First-principles data

Task: estimate the a mean-field microkinetic model on r²SCAN+rVV10//rev-vdW-DF2 (worse than guessing on published processes) result for ABC-type thermal ALD of Rh on Rh(111) (A = RhH(CO)4, B = O2, C = NH3) (doses: 10 Pa for 2 s then 100 Pa for 10 s then 100 Pa for 10 s, with 5 s purges) (remark: this model missed its lab check; the model has no sink for the precursor's carbon, so any that stays limits growth; the slab's lower magnetic state isn't used; self-limited growth).
Answer: net Rh deposition per ALD cycle at 100 °C 4.2 atoms/nm²